Calculated properties

Crystal  Symmetry  Case  Functional  Result  experiment
ZnCdCo4O8  F-43m, no. 216  -  CHGNet 0.3.0 (machine-learned potential)  Voigt–Reuss–Hill shear modulus 27.22 GPa; E_VRH 75.94 GPa; single-crystal elastic constant C11 148.7 GPa; single-crystal elastic constant C12 106.8 GPa; single-crystal elastic constant C44 32.39 GPa; Poisson's ratio (Hill) 0.395  -
GeC4Si3  P3m1, no. 156  under 10 GPa pressure  GFN1-xTB (tight binding)  reciprocal of the direction-averaged inverse hole effective mass 0.966 m₀  -
magnetite (ferrosoferric oxide)  -  -  DFT-LDA  magnetization M 0.57 μ_B/atom  saturation moment per atom 0.586 μB (approximate)
Sc2BN3  Immm, no. 71  -  DFT (PBE)  heat of formation -0.67 eV/atom  -